We ran DFT (r2SCAN) on CaAuP [P63/mmc] and found that its shear modulus μ is 39.3 GPa, its tensile modulus is 101 GPa, its Poisson's ratio ν is 0.28, its density is 7.13 g/cc, its bulk modulus is 71.9 GPa and its universal anisotropic index is 0.57.
When Sr2Ca3Pd2 [C2/m, No. 12] is calculated with DFT (r2SCAN), the bare conduction-electron plasma energy E_p is 2.44 eV, the lowest principal unscreened plasma frequency is 2.21 eV, the first (lowest) plasmon energy is 6.37 eV, the plasmonic FOM (−Re ε/Im ε) at 633 nm is 1.1, the opaque-surface solar absorptance α_sol is 37 % and the VLT (10 nm film) is 53 %.
When FeAl2O4 [I41/amd, No. 141] is calculated with r2SCAN+U, the maximum integrated spin magnetization within an atomic sphere is 3.32 Bohr magnetons.
When Cs2AgBaBr5 [Cmc21, No. 36] is calculated with r2SCAN+rVV10, the principal EFG component V_zz at the Ag site is 6.39 ×10²¹ V/m², the Ag-site field-gradient asymmetry parameter is 0.35, the principal EFG component V_zz at the Ba site is 5.03 ×10²¹ V/m², the Ba-site field-gradient asymmetry parameter is 0.55, the absolute value of eQV_zz/h at the barium nucleus is 28.7 MHz and the highest Ba NQR frequency is 15.1 MHz.